Simulation summary

## Cu2ZnSnS4(100) on CsPbCl3(100)
r2SCAN+rVV10 with HSE06 band edges results
valence offset (film less substrate): 0.574 eV
conduction offset (film less substrate): 0.352 eV

## Al4C3(0001) on BP(110), lattice match 3
r2SCAN+rVV10 with HSE06 band edges results
valence offset (film less substrate): 0.387 eV
conduction offset (film less substrate): 0.580 eV

## YCrO3(001) on Sr3V2O8(01-12)
r2SCAN+rVV10 with HSE06 band edges results
valence offset (film less substrate): 2.18 eV
conduction offset (film less substrate): 1.38 eV

## Te(10-10) on TlInSe2(110)
r2SCAN+rVV10 with HSE06 band edges results
valence offset (film less substrate): 0.00862 eV
conduction offset (film less substrate): -0.528 eV

## I-42d CdSnAs2(110) on F-43m SiC(110)
r2SCAN+rVV10 with HSE06 band edges results
valence offset (film less substrate): 1.21 eV
conduction offset (film less substrate): -0.825 eV

## AgInTe2(110) on CsHgF3(110)
r2SCAN+rVV10 with HSE06 band edges results
valence offset (film less substrate): 2.09 eV
conduction offset (film less substrate): 0.556 eV

## LaScO3(100) on GaAs(110)
r2SCAN+rVV10 with HSE06 band edges results
valence offset (film less substrate): -3.25 eV
conduction offset (film less substrate): 1.29 eV

## Te2O5(001) on monoclinic HfO2(10-1)
r2SCAN+rVV10 with HSE06 band edges results
valence offset (film less substrate): -0.415 eV
conduction offset (film less substrate): -2.75 eV

## Pnma Sb2S3(100) on I4/mmm K2HgO2(001)
r2SCAN+rVV10 with HSE06 band edges results
valence offset (film less substrate): -1.00 eV
conduction offset (film less substrate): -2.51 eV

## Sr4P2O(001) on Li2Te(110), lattice match 2
r2SCAN+rVV10 with HSE06 band edges results
valence offset (film less substrate): 1.51 eV
conduction offset (film less substrate): 0.499 eV

## MgO(100) on Mg2NF(001)
r2SCAN+rVV10 with HSE06 band edges results
valence offset (film less substrate): -1.46 eV
conduction offset (film less substrate): 1.56 eV

## LiCl(100) on AlN(10-10)
r2SCAN+rVV10 with HSE06 band edges results
valence offset (film less substrate): -1.85 eV
conduction offset (film less substrate): 0.399 eV

## Ia-3 Dy2O3(110) on Pnna GeAsSe(001)
r2SCAN+rVV10 with HSE06 band edges results
remark: 4f levels left out
valence offset (film less substrate): -0.210 eV
conduction offset (film less substrate): 3.00 eV

## InP(110) on ZnGa2O4(110)
r2SCAN+rVV10 with HSE06 band edges results
valence offset (film less substrate): 2.44 eV
conduction offset (film less substrate): -0.598 eV

## PbSe(100) on MgSb2O6(100)
r2SCAN+rVV10 with HSE06 band edges results
valence offset (film less substrate): 2.94 eV
conduction offset (film less substrate): -0.0173 eV

## cubic C(110) on CoSb3(110), lattice match 2
r2SCAN+rVV10 with HSE06 band edges results
valence offset (film less substrate): -1.25 eV
conduction offset (film less substrate): 3.26 eV

## CdP2(100) on Ge(110)
r2SCAN+rVV10 with HSE06 band edges results
valence offset (film less substrate): -1.17 eV
conduction offset (film less substrate): 0.280 eV

## Rb3AuO(110) on SrTiO3(110)
r2SCAN+rVV10 with HSE06 band edges results
valence offset (film less substrate): 2.64 eV
conduction offset (film less substrate): 0.277 eV

## RbAu(110) on BaSnO3(110)
r2SCAN+rVV10 with HSE06 band edges results
valence offset (film less substrate): 2.69 eV
conduction offset (film less substrate): 0.282 eV

## GaF3(01-12) on MgV2O6(001)
r2SCAN+rVV10 with HSE06 band edges results
valence offset (film less substrate): -3.56 eV
conduction offset (film less substrate): 0.218 eV

## SrZn2As2(10-11) on SrN6(011)
r2SCAN+rVV10 with HSE06 band edges results
valence offset (film less substrate): 3.61 eV
conduction offset (film less substrate): -0.214 eV

## Al4CO4(110) on ZnTiO3(0001)
r2SCAN+rVV10 with HSE06 band edges results
valence offset (film less substrate): 0.923 eV
conduction offset (film less substrate): 1.37 eV

## PbZrO3(001) on monoclinic Ga2O3(100)
r2SCAN+rVV10 with HSE06 band edges results
valence offset (film less substrate): 1.26 eV
conduction offset (film less substrate): 0.628 eV

## ZnSe(110) on K2PtS2(011), lattice match 2
r2SCAN+rVV10 with HSE06 band edges results
valence offset (film less substrate): -1.21 eV
conduction offset (film less substrate): -1.28 eV

## MgAl2O4(110) on CdZnTe2(100) [zincblende (110)]
r2SCAN+rVV10 with HSE06 band edges results
valence offset (film less substrate): -2.84 eV
conduction offset (film less substrate): 2.90 eV

## Ba3In2O6(001) on orthorhombic BaTiO3(100)
r2SCAN+rVV10 with HSE06 band edges results
valence offset (film less substrate): 0.601 eV
conduction offset (film less substrate): -0.799 eV

## Na3Sb(10-10) on YCrO3(110)
r2SCAN+rVV10 with HSE06 band edges results
valence offset (film less substrate): 2.05 eV
conduction offset (film less substrate): -1.49 eV

## TmOI(001) on SrH2(001)
r2SCAN+rVV10 with HSE06 band edges results
remark: 4f levels left out
valence offset (film less substrate): -1.87 eV
conduction offset (film less substrate): -2.06 eV

## TiO2(101) (I4_1/amd) on BaWO4(101)
r2SCAN+rVV10 with HSE06 band edges results
valence offset (film less substrate): 0.860 eV
conduction offset (film less substrate): -1.76 eV

## Li2O(111) on CuInSe2(101)
r2SCAN+rVV10 with HSE06 band edges results
valence offset (film less substrate): -1.51 eV
conduction offset (film less substrate): 4.42 eV

## CoCr2O4(111) on Be2C(111)
r2SCAN+rVV10 with HSE06 band edges results
valence offset (film less substrate): -1.66 eV
conduction offset (film less substrate): 0.283 eV

## F-43m ScAuSn(100) on Fm-3m PbS(100)
r2SCAN+rVV10 with HSE06 band edges results
valence offset (film less substrate): 0.816 eV
conduction offset (film less substrate): 0.528 eV